Simulation summary

* β-silver gallate: DFT (r2SCAN) calculated minimum direct band gap 0.81 eV; vs measured: band gap = 2.18 eV (β, cristobalite structure)